[r²SCAN] half-Heusler VFeSb, at 2.5 GPa: lattice parameter a = 5.725 Å, ρ = 8.088 g/cc, avg. NN distance rNN = 2.479 Å, average distance from the Fe site to its 8 nearest neighbors = 2.479 Å; vs experiment: VFeSb (MgAgAs type (half-Heusler), F-43m) at ambient pressure: a = 5.823 Å
[HSE] Rb2ScAgCl6 (Fm-3m): lattice parameter a = 10.44 Å, ρ = 3.129 g/cc, avg. NN distance rNN = 2.753 Å
[HSE] monoclinic CaPb2WO6 (#12): lattice parameter a = 9.900 Å, unit-cell edge length b = 5.786 Å, lattice constant c = 6.010 Å, ρ = 8.562 g/cc, avg. NN distance rNN = 2.071 Å, conventional unit-cell parameter β = 124.2 degrees
[r²SCAN] PdAuAgIn (Pmmm) (remark: doubtful: two programs disagree under PBEsol): lattice parameter a = 3.913 Å, unit-cell edge length b = 4.147 Å